* Li₂BaGeO₄ (I4̄2m, tetragonal): SevenNet-0 (machine-learned potential) C44 30.47 GPa, isotropic Poisson ratio (VRH) 0.301, polycrystalline P-wave velocity 5.134 km/s, polycrystalline transverse sound velocity 2.739 km/s, θD^el 382.1 K
* VCr₃ intermetallic (P4/mmm, tetragonal), Mn dopant on a vanadium site, 1 out of 8: r2SCAN meta-GGA energy of substitution 0.54 eV
* Nb3WCN3 (P3m1), (11-20) surface, 7.3 Å film: HSE06 hybrid DFT workfunction 4.23 eV
* LuH₂O₂Cl (P2₁/m, monoclinic), (010) slab, film 6.9 angstroms in thickness: HSE06 hybrid DFT distance between the top and bottom atomic planes of the slab 8.043 Å, minimum distance between any two atoms 0.959 Å